Calculations on interstitial H near the a-Al2O3/a-InGa3Zn2O8 interface (0.6 Å into the amorphous Al2O3 from interface 1, bonded to 1 O at charge +1, bonded to 2 O at charge -1) with r²SCAN (remark: one site in one model; one charge is only metastable; the H stays a proton, with its electrons on the stack's own atoms; the same calculation in HSE06 missed its lab check) yield an Et − Ev (+1/0), a-InGa3Zn2O8 of 4.38 eV and an Et − Ev (+1/-1), a-InGa3Zn2O8 of 2.62 eV.